DFT results

We ran DFT-r2SCAN on KTe2O6 [Fd-3m] (remark: without LO-TO splitting) and found that its ω_max(Γ) is 600 cm^-1.